Task: estimate the GGA-PBEsol result for the (11-20) surface of trigonal S2 Te1 Zn3 [P3m1, no. 156] (5.9 Å thick).
Answer: γ_surf 0.37 J/m^2

Task: estimate the GGA-PBEsol result for the (001) surface of TaRhSi [Pnma] (10.9 Å film).
Answer: γ_surf 3.16 J/m^2